DFT results

an isolated pair of neutral K and Au atoms, lowest electronic state found, relative to the separate atoms | scalar-relativistic LDA (remark: not checked against measurements) | interaction potential at an internuclear distance of 1.3 Å: 40.09 eV | interaction potential at an internuclear distance of 1.4 Å: 25.52 eV | interaction potential at an internuclear distance of 1.5 Å: 15.95 eV | interaction potential at an internuclear distance of 1.6 Å: 9.652 eV | interaction potential at an internuclear distance of 1.8 Å: 2.670 eV | interaction potential at an internuclear distance of 2 Å: -0.557 eV
an isolated pair of neutral Rb and Cs atoms, lowest electronic state found, relative to the separate atoms | scalar-relativistic CCSD(T) (remark: not checked against measurements) | interaction potential at an internuclear distance of 1.5 Å: 54.21 eV | interaction potential at an internuclear distance of 1.6 Å: 39.65 eV | interaction potential at an internuclear distance of 1.8 Å: 21.63 eV | interaction potential at an internuclear distance of 2 Å: 11.93 eV | interaction potential at an internuclear distance of 2.2 Å: 6.570 eV | interaction potential at an internuclear distance of 2.4 Å: 3.609 eV
isolated system of one neutral helium atom and one neutral fluorine atom, lowest-energy state found, with respect to the isolated atoms | scalar-relativistic PBE0 (remark: not checked against measurements) | interaction potential at an internuclear distance of 0.25 Å: 295.8 eV | interaction potential at an internuclear distance of 0.3 Å: 191.5 eV | interaction potential at an internuclear distance of 0.35 Å: 127.4 eV | interaction potential at an internuclear distance of 0.4 Å: 86.87 eV | interaction potential at an internuclear distance of 0.45 Å: 60.68 eV | interaction potential at an internuclear distance of 0.5 Å: 43.53 eV
an isolated pair of neutral He and Au atoms, lowest electronic state found, relative to the separate atoms | scalar-relativistic Hartree-Fock (remark: not checked against measurements) | interaction potential at an internuclear distance of 0.35 Å: 718.2 eV | interaction potential at an internuclear distance of 0.4 Å: 506.8 eV | interaction potential at an internuclear distance of 0.45 Å: 364.0 eV | interaction potential at an internuclear distance of 0.5 Å: 265.8 eV | interaction potential at an internuclear distance of 0.6 Å: 148.3 eV | interaction potential at an internuclear distance of 0.7 Å: 87.11 eV
isolated system of one neutral hydrogen atom and one neutral platinum atom, lowest-energy state found, with respect to the isolated atoms | scalar-relativistic ωB97M-V (remark: not checked against measurements) | interaction potential at an internuclear distance of 0.3 Å: 517.9 eV | interaction potential at an internuclear distance of 0.35 Å: 356.3 eV | interaction potential at an internuclear distance of 0.4 Å: 251.8 eV
isolated system of one neutral copper atom and one neutral tungsten atom, lowest-energy state found, with respect to the isolated atoms | scalar-relativistic PBE0 (remark: not checked against measurements) | interaction potential at an internuclear distance of 0.8 Å: 414.6 eV | interaction potential at an internuclear distance of 0.9 Å: 243.3 eV
an isolated pair of neutral Ar and Zn atoms, lowest electronic state found, relative to the separate atoms | scalar-relativistic LDA (remark: not checked against measurements) | interaction potential at an internuclear distance of 0.2 Å: 10115.1 eV | interaction potential at an internuclear distance of 0.25 Å: 6247.8 eV | interaction potential at an internuclear distance of 0.3 Å: 4018.6 eV | interaction potential at an internuclear distance of 0.35 Å: 2708.3 eV | interaction potential at an internuclear distance of 0.4 Å: 1910.8 eV | interaction potential at an internuclear distance of 0.45 Å: 1398.6 eV
isolated system of one neutral selenium atom and one neutral hafnium atom, lowest-energy state found, with respect to the isolated atoms | scalar-relativistic MP2 (remark: not checked against measurements; lacks spin-orbit coupling, which matters here) | interaction potential at an internuclear distance of 1.8 Å: 0.056 eV | interaction potential at an internuclear distance of 2 Å: -4.138 eV | interaction potential at an internuclear distance of 2.2 Å: -5.415 eV